DFT results

Calculations on a regular Al atom (as a self-trapping site) near the interface of amorphous Al2O3 on amorphous InGa3Zn2O8 (1.9 Å into the amorphous Al2O3 from interface 2, at a site bonded to 4 O, Fermi level at the VBM of amorphous InGa3Zn2O8) with HISS (remark: one site in one model; not checked against measurements) yield a formation energy for charge 0 with the neutral as-built site as zero of 0.00 eV. Calculations on a regular Si atom (as a self-trapping site) near the interface of La-doped HfO2/SiO2 on Si(001) (0.6 Å into the amorphous HfO2 from interface 2, the first interface of SiO2 with HfO2, at a site bonded to 4 O, Fermi level at the VBM of Si) with DFT (r2SCAN) (remark: one site in one model; not checked against measurements) yield a formation energy for charge 0 with the neutral as-built site as zero of 0.00 eV. With hybrid DFT (HSE06), we obtain for a regular Si atom (as a self-trapping site) near the interface of SiO2 on Si3N4 (0.8 Å into the amorphous SiO2 from interface 2, at a site bonded to 1 N + 3 O, Fermi level at the VBM of amorphous Si3N4) (remark: one site in one model; not checked against measurements) a formation energy for charge 0 with the neutral as-built site as zero of 0.00 eV and a formation energy for charge -1 with the neutral as-built site as zero of 4.67 eV. Calculations on a regular O atom (as a self-trapping site) near the interface of amorphous Al2O3 on amorphous InGaZn4O7 (1.8 Å into the amorphous Al2O3 from interface 1, at a site bonded to 2 Al, Fermi level at the VBM of amorphous InGaZn4O7) with DFT (r2SCAN) (remark: one site in one model; not checked against measurements) yield a formation energy for charge 0 with the neutral as-built site as zero of 0.00 eV. With DFT (r2SCAN), we obtain for a regular O atom (as a self-trapping site) near the interface of amorphous HfO2 on amorphous SiO2 (0.6 Å into the amorphous HfO2 from interface 2, at a site bonded to 1 Hf + 1 Si, Fermi level at the VBM of amorphous HfO2) (remark: one site in one model; not checked against measurements) a formation energy for charge 0 with the neutral as-built site as zero of 0.00 eV.